Simulation summary

With RPBE, we obtain for BiMn$_2$O$_5$ (No. 55) a spin moment at the Mn site of 3.09 Bohr magnetons.

Calculations on spinel CdCr$_2$Se$_4$ (No. 227) with r2SCANh yield a spin moment at the Cr site of 3.01 Bohr magnetons.